| compound | system | functional | remark | initial-state W 4f CLS vs. the electrode-interior average [eV] |
|---|---|---|---|---|
| monoclinic HfO2(010) between W(110) electrodes | model's only W atom bonded to eight W and one O in the electrode in a stack | PBEsol on r2SCAN geometries | atoms' shifts narrowly missed their lab check; one small model of the interface | -0.20 |